First-principles data

compound, symmetry, theory, strongest infrared line [cm-1], strongest infrared line's intensity [km/mol], total infrared intensity [km/mol], highest polar longitudinal frequency [cm-1], observed
sodium manganese pyrophosphate (Na2MnP2O7), P-1, r2SCAN+U and HSE06, 1145, 1555, 7043, 1245, -
Zr2MgO5, Cmcm, r2SCAN, 535, 1579, 8363, 807, -
cesium uranyl tetrachloride (Cs2UO2Cl4), C2/m, r2SCAN+rVV10 and r2SCAN, 906, 801, 1661, 938, -
EuZrS3, Pnma, PBEsol+U, 297, 937, 5755, 389, -
BN, Fmm2, r2SCAN+rVV10 and r2SCAN, 1372, 1177, 2440, 1622, "BN (cubic, F-43m): zone-centre LO phonon = 1305 cm⁻¹ (zero-pressure intercept of linear pressure fit, Raman spectroscopy)"
bismuth metasilicate (Bi2SiO5), Cmc21, r2SCAN, 986, 1452, 8259, 1075, -
VSrF5, C2/c, r2SCAN+U and HSE06, 546, 758, 2235, 685, -
PtSiS, Pca21, r2SCAN, 452, 381, 1481, 485, -
K2CdO2, Pbcn, r2SCAN, 321, 583, 1815, 478, -
HfCa6O8, Fm-3m, r2SCAN, 291, 6552, 10553, 588, -
Y2Cr2O7, I41/a, r2SCAN+U and HSE06, 403, 7056, 16940, 748, -
SrMnSe2O6, P21/c, r2SCAN+U and HSE06, 720, 914, 4496, 831, -